DFT-r2SCAN predicts that MnPd6Tl in I4mm (remark: the magnetic order is undecided) has a net magnetic moment μ of 0.64 μ_B/atom.
DFT-r2SCAN predicts that CaThSe2 in R-3m has a net magnetic moment μ of 0.00 μ_B/atom.
r2SCAN+rVV10 predicts that BiSb in I4mm has a net magnetic moment μ of 0.00 μ_B/atom.
r2SCAN+rVV10 gives Cs2MgHg2Te4 in Ibam a net magnetic moment μ of 0.00 μ_B/atom.